Computed values

When one impact of a neutral 6.8 eV Xe atom on bare Pt(111) surface (at peak projectile force in an impact at 30° to the surface normal on a slab at 0 K, incoming line at perpendicular distances of 0.68 and 1.95 Å from two uppermost Pt atoms) is calculated with r²SCAN+rVV10 on r²SCAN geometries (remark: not checked against measurements; one trajectory, not a mean), the potential energy (relative to the slab at rest and the projectile far away) is 3.79 eV.